transition-state theory on RPBE//r2SCAN+rVV10 gives the reaction O-Mn(iPr-amd)* + H2O + H2O → O-Mn(OH)* + HiPr-amd + H2O (co-reactant's ligand exchange; following O-H* + Mn(iPr-amd)2 → O-Mn(iPr-amd)* + HiPr-amd; the grafted Mn is bonded to one O and one OH of the surface; iPr-amd = N,N'-diisopropylacetamidinato) on hydroxylated α-cristobalite SiO2(101) with 4.9 single silanols per nm² (1.63 nm² cell) (remark: r2SCAN+rVV10 missed its lab check on barriers; a barrierless path may exist; a lower path may exist) a log10 of the rate constant of crossing the barrier in s⁻¹ (from the adsorbed state, 100 °C) of 9.8, a log10 of the rate constant of crossing the barrier in s⁻¹ (from the adsorbed state, 200 °C) of 10.2, a log10 of the rate constant of crossing the barrier in s⁻¹ (from the adsorbed state, 300 °C) of 10.4 and a log10 of the rate constant of crossing the barrier in s⁻¹ (from the adsorbed state, 400 °C) of 10.6.